{"compound": "Na4Al3Ge", "space_group": "Pmm2", "method": "AM05", "density of states within about 0.2 eV of the Fermi level [states/eV per atom]": 0.396}